An O atom (bonded to 1 Ga and 2 Zn; 3.01 Å from the defect) at an O vacancy holding one H (charge -1; as H on metal; the missing O was bonded to 1 Ga and 2 Zn; nearest metals Ga at 1.8 Å, Zn at 2.1 Å, In at 2.5 Å, Zn at 3.0 Å and Zn at 3.4 Å) in amorphous InGaZnO4 was studied in r2SCAN meta-GGA (remark: such values missed their lab check; a learned potential made the glass; metals trap two of the electrons, and in HSE06 such forms are almost never as stable as charge +1; includes a lasting rearrangement of the glass; the sign means little, as η is near 1), where its quadrupole coupling C_Q of ¹⁷O equals 3.53 MHz and its field-gradient asymmetry η equals 0.98.